According to r2SCAN meta-GGA, La4O2N2Se [R3m] has a largest coupling of a shear thickness vibration of 54.7 %.
According to DFT (PBEsol), F3H2NZn2 [Cm, monoclinic] has a largest coupling of a shear thickness vibration of 5.2 %, a largest transverse coefficient e31,f of a clamped film of 0.24 C/m² and a largest harvesting figure e31,f²/ε of 1.3 GPa.
At the r2SCAN+rVV10 level, F2K2O2Ti [Fmm2, orthorhombic] shows a largest coupling of a shear thickness vibration of 92.0 %.
At the DFT (PBEsol) level, KTa4O9F3 [P213] shows a largest coupling of a shear thickness vibration of 0.0 %, a largest transverse coefficient e31,f of a clamped film of 0.01 C/m² and a largest harvesting figure e31,f²/ε of 0.0 GPa.